Computed values

PBEsol gives monoclinic ordered Sn0.25Si0.75O2 (space group P2) a mean bond length at the Sn site for 6-fold coordination of 2.030 angstrom and a mean bond length at the Si site for 6-fold coordination of 1.813 angstrom.
LDA predicts that the (001) surface of C49 TiSi2 (space group Cmcm) (8.9 Å film) has a vacuum work function of 4.68 eV. In experiments on TiSi2 (Fddd), the work function is 3.95 eV.
PBEsol predicts that tetragonal H4 K2 Pt1 (100) (space group I4/mmm) (8.5 Å film) has a theoretical E_g of 2.64 eV.
PBEsol predicts that a sheet of Se1 Te3 Ti1 W1 (remark: doubtful) has a vacuum work function of 5.06 eV.
optB86b-vdW predicts that a sheet of Ge1 Sb2 Te4 (remark: doubtful) has an electron affinity χ of 4.28 eV.
HSE06@PBE gives CuPt-ordered Ga0.5Al0.5As (11-20) (space group R3m) (8.0 Å film) an electron affinity χ of 3.86 eV.
r2SCAN gives Se-site S (S_Se) in rhombohedral ordered CdSe0.5Te0.5 (space group R3m) (1 in 7) an a of 4.476 angstrom, a c lattice constant of 21.93 angstrom, a mean distance between the dopant and its 4 nearest neighbours of 2.599 angstrom and a change in cell volume per atom of -0.861 %.
SCAN gives N-site O (O_N) (site 2 of 6) in triclinic Al2 Ga1 In3 N6 (space group P1) (1 in 12) (remark: doubtful: it includes the strain energy of another functional's geometry) a ΔE_sub of -1.92 eV.
PBE predicts that monoclinic C6 Ta5 V1 (100) (space group C2/m) (19.8 Å film) has a vacuum work function of 3.69 eV.
PBE gives MgCd2O3 (space group P3m1) a theoretical E_g of 0.32 eV.
PBE predicts that rhombohedral ordered GeTe0.75Se0.25 (space group R3m) has a volume per atom of 27.2 A^3/atom.
PBE predicts that a neutral interstitial C atom (C_i) in cubic B6 Co23 (space group Fm-3m) (29-atom cell) has a mean density of states in a window of roughly ±0.4 eV centred on E_F of 1.054 states/eV per atom, a spin polarization ratio near the Fermi energy of -55.09 %, a total magnetization of the cell of 27.02 Bohr magnetons and a largest on-site spin moment of 1.920 Bohr magnetons.